{"compound": "solid Fe(C5H4SiMe3)2 (C5H4SiMe3 has SMILES C[Si](C)(C)c1cc[cH-]c1)", "system": "molecular crystal, space group P21/c, 2 formula units per primitive cell", "method": "rev-vdW-DF2", "remark": "this method missed its lab check on differences between like compounds; this functional's sublimation energies depend on the pseudopotentials", "sublimation energy excluding zero-point and thermal contributions [kJ mol⁻¹]": 116.6, "sublimation enthalpy at 298 K, estimated as the static lattice energy magnitude minus 2RT [kJ mol⁻¹]": 111.7, "energy required to separate the crystal into isolated molecules frozen at their crystal geometry [kJ mol⁻¹]": 127.1, "ΔE_intra (crystal conformation → relaxed gas-phase conformation) [kJ mol⁻¹]": -10.4}
{"compound": "solid Zn(ptac)2(CH4O)2 (CH4O has SMILES CO)", "system": "molecular crystal, space group P-1, 1 formula unit per primitive cell", "method": "r2SCAN+rVV10//rev-vdW-DF2", "remark": "the same calculation in rev-vdW-DF2 missed its lab check on differences between like compounds", "sublimation energy excluding zero-point and thermal contributions [kJ mol⁻¹]": 207.3, "sublimation enthalpy at 298 K, estimated as the static lattice energy magnitude minus 2RT [kJ mol⁻¹]": 202.3}
{"compound": "solid Co(C5Me5)2", "system": "molecular crystal, space group Cmce, 2 formula units per primitive cell", "method": "r2SCAN+rVV10//rev-vdW-DF2", "remark": "the same calculation in rev-vdW-DF2 missed its lab check on differences between like compounds; the crystal has an imaginary mode", "sublimation energy excluding zero-point and thermal contributions [kJ mol⁻¹]": 122.5, "sublimation enthalpy ΔH_sub at 298 K [kJ mol⁻¹]": 117.5}
{"compound": "solid Zr(hmds)(C5H5)Cl2", "system": "molecular crystal, space group P-1, 2 formula units per primitive cell, hypothetical packing copied from the Ti analogue", "method": "r2SCAN+rVV10//rev-vdW-DF2", "remark": "the same calculation in rev-vdW-DF2 missed its lab check on differences between like compounds", "sublimation energy excluding zero-point and thermal contributions [kJ mol⁻¹]": 123.4, "sublimation enthalpy at 298 K, estimated as the static lattice energy magnitude minus 2RT [kJ mol⁻¹]": 118.5}
{"compound": "solid Mo(C5Me5)(CH2SiMe3)O2 (CH2SiMe3 has SMILES C[Si](C)(C)[CH2-])", "system": "molecular crystal, space group Pnma, 4 formula units per primitive cell, hypothetical packing copied from the W analogue", "method": "r2SCAN+rVV10//rev-vdW-DF2", "remark": "the same calculation in rev-vdW-DF2 missed its lab check on differences between like compounds", "sublimation energy excluding zero-point and thermal contributions [kJ mol⁻¹]": 129.0, "sublimation enthalpy at 298 K, estimated as the static lattice energy magnitude minus 2RT [kJ mol⁻¹]": 124.0}
{"compound": "solid In(C5H6ClO2)3 (C5H6ClO2 has SMILES CC(=O)C(Cl)=C(C)[O-])", "system": "molecular crystal, space group C2/c, 2 formula units per primitive cell, hypothetical packing copied from the Fe analogue", "method": "rev-vdW-DF2", "remark": "this method missed its lab check on differences between like compounds; this functional's sublimation energies depend on the pseudopotentials", "sublimation energy excluding zero-point and thermal contributions [kJ mol⁻¹]": 159.1, "sublimation enthalpy at 298 K, estimated as the static lattice energy magnitude minus 2RT [kJ mol⁻¹]": 154.2, "energy required to separate the crystal into isolated molecules frozen at their crystal geometry [kJ mol⁻¹]": 163.3, "ΔE_intra (crystal conformation → relaxed gas-phase conformation) [kJ mol⁻¹]": -4.2}
{"compound": "solid Ga(C3H9Sb)Cl3 (C3H9Sb has SMILES [CH3][Sb]([CH3])[CH3])", "system": "molecular crystal, space group Pnma, 4 formula units per primitive cell", "method": "r2SCAN+rVV10//rev-vdW-DF2", "remark": "the same calculation in rev-vdW-DF2 missed its lab check on differences between like compounds", "sublimation energy excluding zero-point and thermal contributions [kJ mol⁻¹]": 127.9, "sublimation enthalpy ΔH_sub at 298 K [kJ mol⁻¹]": 121.8}
{"compound": "solid Ru(C5H4SiMe3)2 (C5H4SiMe3 has SMILES C[Si](C)(C)c1cc[cH-]c1)", "system": "molecular crystal, space group P21/c, 2 formula units per primitive cell, hypothetical packing copied from the Fe analogue", "method": "PBE0-D4//rev-vdW-DF2", "remark": "the same calculation in rev-vdW-DF2 missed its lab check on differences between like compounds", "sublimation energy excluding zero-point and thermal contributions [kJ mol⁻¹]": 109.0, "sublimation enthalpy at 298 K, estimated as the static lattice energy magnitude minus 2RT [kJ mol⁻¹]": 104.1, "D4 contribution to ΔE_sub (static) [kJ mol⁻¹]": 132.2}
{"compound": "solid Ag(C10H22O5)(hfac) (C10H22O5 has SMILES COCCOCCOCCOCCOC)", "system": "molecular crystal, space group P21/c, 4 formula units per primitive cell", "method": "rev-vdW-DF2", "remark": "this method missed its lab check on differences between like compounds; this functional's sublimation energies depend on the pseudopotentials", "sublimation energy excluding zero-point and thermal contributions [kJ mol⁻¹]": 158.0, "sublimation enthalpy at 298 K, estimated as the static lattice energy magnitude minus 2RT [kJ mol⁻¹]": 153.0, "energy required to separate the crystal into isolated molecules frozen at their crystal geometry [kJ mol⁻¹]": 172.4, "ΔE_intra (crystal conformation → relaxed gas-phase conformation) [kJ mol⁻¹]": -14.5}
{"compound": "sublimation 1/2 Ga2(dmap)2(Me)4(s) → GaC7H18NO(g)", "system": "molecular crystal, space group P21/c, 4 formula units per primitive cell, hypothetical packing copied from the In analogue, an ordered model of a disordered crystal", "method": "rev-vdW-DF2", "remark": "this method missed its lab check on differences between like compounds; this functional's sublimation energies depend on the pseudopotentials", "sublimation energy excluding zero-point and thermal contributions [kJ mol⁻¹]": 102.3, "sublimation enthalpy at 298 K, estimated as the static lattice energy magnitude minus 2RT [kJ mol⁻¹]": 97.4}
{"compound": "solid Ga(hmds)(C7H13N)H2 (C7H13N has SMILES C1CN2CCC1CC2)", "system": "molecular crystal, space group P21/c, 4 formula units per primitive cell", "method": "r2SCAN-D4//rev-vdW-DF2", "remark": "the same calculation in rev-vdW-DF2 missed its lab check on differences between like compounds", "sublimation energy excluding zero-point and thermal contributions [kJ mol⁻¹]": 116.7, "sublimation enthalpy at 298 K, estimated as the static lattice energy magnitude minus 2RT [kJ mol⁻¹]": 111.7, "D4 contribution to ΔE_sub (static) [kJ mol⁻¹]": 76.8}
{"compound": "solid Y(C2H12B2N)3(thf) (C2H12B2N has SMILES [BH3-][N+]([BH3-])(C)C)", "system": "molecular crystal, space group Pca21, 8 formula units per primitive cell", "method": "r2SCAN+rVV10//rev-vdW-DF2", "remark": "the same calculation in rev-vdW-DF2 missed its lab check on differences between like compounds", "sublimation energy excluding zero-point and thermal contributions [kJ mol⁻¹]": 134.2, "sublimation enthalpy at 298 K, estimated as the static lattice energy magnitude minus 2RT [kJ mol⁻¹]": 129.2}
{"compound": "solid W(C16H20)H2 (C16H20 has SMILES CC(C)(c1ccc[cH-]1)C(C)(C)c1ccc[cH-]1)", "system": "molecular crystal, space group C2/c, 4 formula units per primitive cell, hypothetical packing copied from the Mo analogue", "method": "r2SCAN+rVV10//rev-vdW-DF2", "remark": "the same calculation in rev-vdW-DF2 missed its lab check on differences between like compounds", "sublimation energy excluding zero-point and thermal contributions [kJ mol⁻¹]": 130.1, "sublimation enthalpy at 298 K, estimated as the static lattice energy magnitude minus 2RT [kJ mol⁻¹]": 125.2}
{"compound": "solid Ti(C5H4Me)2Cl2", "system": "molecular crystal, space group Pnma, 4 formula units per primitive cell, hypothetical packing copied from the Hf analogue", "method": "r2SCAN+rVV10//rev-vdW-DF2", "remark": "the same calculation in rev-vdW-DF2 missed its lab check on differences between like compounds", "sublimation energy excluding zero-point and thermal contributions [kJ mol⁻¹]": 130.7, "sublimation enthalpy at 298 K, estimated as the static lattice energy magnitude minus 2RT [kJ mol⁻¹]": 125.7}
{"compound": "sublimation 1/2 Al2(NEt2)2H4(s) → AlC4H12N(g)", "system": "molecular crystal, space group P21/c, 2 formula units per primitive cell", "method": "rev-vdW-DF2", "remark": "this method missed its lab check on differences between like compounds; this functional's sublimation energies depend on the pseudopotentials", "sublimation energy excluding zero-point and thermal contributions [kJ mol⁻¹]": 160.9, "sublimation enthalpy ΔH_sub at 298 K [kJ mol⁻¹]": 154.7}
{"compound": "Mn(CO)5H crystal", "system": "molecular crystal, space group C2/c, 4 formula units per primitive cell", "method": "rev-vdW-DF2", "remark": "this method missed its lab check on differences between like compounds; this functional's sublimation energies depend on the pseudopotentials", "sublimation energy excluding zero-point and thermal contributions [kJ mol⁻¹]": 58.5, "sublimation enthalpy ΔH_sub at 298 K [kJ mol⁻¹]": 53.8, "energy required to separate the crystal into isolated molecules frozen at their crystal geometry [kJ mol⁻¹]": 59.1, "ΔE_intra (crystal conformation → relaxed gas-phase conformation) [kJ mol⁻¹]": -0.6}
{"compound": "solid Lu(C2H12B2N)3(thf) (C2H12B2N has SMILES [BH3-][N+]([BH3-])(C)C)", "system": "molecular crystal, space group P21/c, 4 formula units per primitive cell", "method": "r2SCAN-D4//rev-vdW-DF2", "remark": "the same calculation in rev-vdW-DF2 missed its lab check on differences between like compounds", "sublimation energy excluding zero-point and thermal contributions [kJ mol⁻¹]": 132.0, "sublimation enthalpy at 298 K, estimated as the static lattice energy magnitude minus 2RT [kJ mol⁻¹]": 127.0, "D4 contribution to ΔE_sub (static) [kJ mol⁻¹]": 83.7}
{"compound": "the sublimation 1/2 Nb2(C6H7P)4Cl8(s) → NbC12Cl4H14P2(g) (C6H7P has SMILES Pc1ccccc1)", "system": "molecular crystal, space group Pbca, 4 formula units per primitive cell", "method": "r2SCAN+rVV10//rev-vdW-DF2", "remark": "the same calculation in rev-vdW-DF2 missed its lab check on differences between like compounds", "sublimation energy excluding zero-point and thermal contributions [kJ mol⁻¹]": 195.6, "sublimation enthalpy at 298 K, estimated as the static lattice energy magnitude minus 2RT [kJ mol⁻¹]": 190.6}
{"compound": "solid Zn(tmeda)(OAc)2", "system": "molecular crystal, space group C2/c, 2 formula units per primitive cell", "method": "PBE0-D4//rev-vdW-DF2", "remark": "the same calculation in rev-vdW-DF2 missed its lab check on differences between like compounds; the molecule's bonding changes as it leaves the crystal", "sublimation energy excluding zero-point and thermal contributions [kJ mol⁻¹]": 121.0, "sublimation enthalpy at 298 K, estimated as the static lattice energy magnitude minus 2RT [kJ mol⁻¹]": 116.1, "D4 contribution to ΔE_sub (static) [kJ mol⁻¹]": 103.2}
{"compound": "sublimation 1/2 Al2(C7H13N2)2(Me)4(s) → AlC9H19N2(g) (C7H13N2 has SMILES CC(C)[N-]C1=NCCC1)", "system": "molecular crystal, space group P21/c, 2 formula units per primitive cell", "method": "PBE0-D4//rev-vdW-DF2", "remark": "the same calculation in rev-vdW-DF2 missed its lab check on differences between like compounds", "sublimation energy excluding zero-point and thermal contributions [kJ mol⁻¹]": 118.5, "sublimation enthalpy ΔH_sub at 298 K [kJ mol⁻¹]": 111.4}
{"compound": "solid Ba(diglyme)(C2H12B2N)2 (C2H12B2N has SMILES [BH3-][N+]([BH3-])(C)C)", "system": "molecular crystal, space group Pnma, 4 formula units per primitive cell, hypothetical packing copied from the Ca analogue", "method": "rev-vdW-DF2", "remark": "this method missed its lab check on differences between like compounds; this functional's sublimation energies depend on the pseudopotentials", "sublimation energy excluding zero-point and thermal contributions [kJ mol⁻¹]": 151.7, "sublimation enthalpy at 298 K, estimated as the static lattice energy magnitude minus 2RT [kJ mol⁻¹]": 146.8, "energy required to separate the crystal into isolated molecules frozen at their crystal geometry [kJ mol⁻¹]": 163.3, "ΔE_intra (crystal conformation → relaxed gas-phase conformation) [kJ mol⁻¹]": -11.6}
{"compound": "sublimation 1/2 Sb2Cl10(s) → Cl5Sb(g) (SMILES [Cl][Sb-]1([Cl])([Cl])([Cl])[Cl+][Sb-]([Cl])([Cl])([Cl])([Cl])[Cl+]1)", "system": "molecular crystal, space group P21/c, 4 formula units per primitive cell", "method": "r2SCAN+rVV10//rev-vdW-DF2", "remark": "the same calculation in rev-vdW-DF2 missed its lab check on differences between like compounds", "sublimation energy excluding zero-point and thermal contributions [kJ mol⁻¹]": 78.2, "sublimation enthalpy ΔH_sub at 298 K [kJ mol⁻¹]": 73.3}
{"compound": "solid Hf(C4H9Se)2(C5H5)2 (C4H9Se has SMILES CC(C)(C)[Se-])", "system": "molecular crystal, space group P41212, 4 formula units per primitive cell, hypothetical packing copied from the Zr analogue", "method": "r2SCAN+rVV10//rev-vdW-DF2", "remark": "the same calculation in rev-vdW-DF2 missed its lab check on differences between like compounds", "sublimation energy excluding zero-point and thermal contributions [kJ mol⁻¹]": 143.0, "sublimation enthalpy ΔH_sub at 298 K [kJ mol⁻¹]": 137.4}
{"compound": "solid Zr(C7H7)2Cl2 (C7H7 has SMILES C=Cc1cc[cH-]c1)", "system": "molecular crystal, space group C2/c, 2 formula units per primitive cell", "method": "r2SCAN-D4//rev-vdW-DF2", "remark": "the same calculation in rev-vdW-DF2 missed its lab check on differences between like compounds", "sublimation energy excluding zero-point and thermal contributions [kJ mol⁻¹]": 117.2, "sublimation enthalpy ΔH_sub at 298 K [kJ mol⁻¹]": 112.6, "D4 contribution to ΔE_sub (static) [kJ mol⁻¹]": 64.8}
{"compound": "V(C5H5)2 crystal", "system": "molecular crystal, space group P21/c, 2 formula units per primitive cell", "method": "rev-vdW-DF2", "remark": "this method missed its lab check on differences between like compounds; this functional's sublimation energies depend on the pseudopotentials", "sublimation energy excluding zero-point and thermal contributions [kJ mol⁻¹]": 83.9, "sublimation enthalpy ΔH_sub at 298 K [kJ mol⁻¹]": 78.0, "energy required to separate the crystal into isolated molecules frozen at their crystal geometry [kJ mol⁻¹]": 84.9, "ΔE_intra (crystal conformation → relaxed gas-phase conformation) [kJ mol⁻¹]": -1.1}
{"compound": "solid Rh(C6H8)(C5H4Me) (C6H8 has SMILES C1=CCCC=C1)", "system": "molecular crystal, space group P21/c, 4 formula units per primitive cell, hypothetical packing copied from the Ir analogue", "method": "PBE0-D4//rev-vdW-DF2", "remark": "the same calculation in rev-vdW-DF2 missed its lab check on differences between like compounds", "sublimation energy excluding zero-point and thermal contributions [kJ mol⁻¹]": 92.0, "sublimation enthalpy at 298 K, estimated as the static lattice energy magnitude minus 2RT [kJ mol⁻¹]": 87.0, "D4 contribution to ΔE_sub (static) [kJ mol⁻¹]": 101.8}
{"compound": "solid Zr(mmp)2(OtBu)2", "system": "molecular crystal, space group P212121, 4 formula units per primitive cell, an ordered model of a disordered crystal", "method": "r2SCAN+rVV10//rev-vdW-DF2", "remark": "the same calculation in rev-vdW-DF2 missed its lab check on differences between like compounds", "sublimation energy excluding zero-point and thermal contributions [kJ mol⁻¹]": 135.2, "sublimation enthalpy at 298 K, estimated as the static lattice energy magnitude minus 2RT [kJ mol⁻¹]": 130.3}
{"compound": "CdCl2 sublimation as Cd2Cl4 vapor (2 formula units per gas molecule)", "system": "layered structure, space group R-3m, 1 formula unit per primitive cell", "method": "r2SCAN+rVV10//rev-vdW-DF2", "remark": "the same calculation in rev-vdW-DF2 missed its lab check on differences between like compounds", "sublimation energy excluding zero-point and thermal contributions [kJ mol⁻¹]": 290.3, "sublimation enthalpy ΔH_sub at 298 K [kJ mol⁻¹]": 285.5}
{"compound": "solid Zn(tmeda)(C8H4F3O2S)2 (C8H4F3O2S has SMILES O=C(C=C([O-])C(F)(F)F)c1cccs1)", "system": "molecular crystal, space group P21/c, 4 formula units per primitive cell", "method": "r2SCAN+rVV10//rev-vdW-DF2", "remark": "the same calculation in rev-vdW-DF2 missed its lab check on differences between like compounds", "sublimation energy excluding zero-point and thermal contributions [kJ mol⁻¹]": 169.0, "sublimation enthalpy ΔH_sub at 298 K [kJ mol⁻¹]": 163.6}
{"compound": "Mn(SiCl3)(CO)5 crystal", "system": "molecular crystal, space group P21/c, 8 formula units per primitive cell", "method": "r2SCAN-D4//rev-vdW-DF2", "remark": "the same calculation in rev-vdW-DF2 missed its lab check on differences between like compounds", "sublimation energy excluding zero-point and thermal contributions [kJ mol⁻¹]": 88.0, "sublimation enthalpy ΔH_sub at 298 K [kJ mol⁻¹]": 82.0, "D4 contribution to ΔE_sub (static) [kJ mol⁻¹]": 54.1}
{"compound": "solid Al2(C12H22N2Si2)(Me)4 (C12H22N2Si2 has SMILES C[Si](C)(C)[N-]c1ccccc1[N-][Si](C)(C)C)", "system": "molecular crystal, space group P2/c, 2 formula units per primitive cell", "method": "rev-vdW-DF2", "remark": "this method missed its lab check on differences between like compounds; this functional's sublimation energies depend on the pseudopotentials", "sublimation energy excluding zero-point and thermal contributions [kJ mol⁻¹]": 120.1, "sublimation enthalpy at 298 K, estimated as the static lattice energy magnitude minus 2RT [kJ mol⁻¹]": 115.1, "energy required to separate the crystal into isolated molecules frozen at their crystal geometry [kJ mol⁻¹]": 125.9, "ΔE_intra (crystal conformation → relaxed gas-phase conformation) [kJ mol⁻¹]": -5.8}
{"compound": "solid Ga(C9H19N)(C3HF6O)3 (C9H19N has SMILES CC1(C)CCCC(C)(C)N1, C3HF6O has SMILES [O-]C(C(F)(F)F)C(F)(F)F)", "system": "molecular crystal, space group P21/c, 4 formula units per primitive cell, hypothetical packing copied from the In analogue", "method": "PBE0-D4//rev-vdW-DF2", "remark": "the same calculation in rev-vdW-DF2 missed its lab check on differences between like compounds", "sublimation energy excluding zero-point and thermal contributions [kJ mol⁻¹]": 111.9, "sublimation enthalpy at 298 K, estimated as the static lattice energy magnitude minus 2RT [kJ mol⁻¹]": 106.9, "D4 contribution to ΔE_sub (static) [kJ mol⁻¹]": 112.9}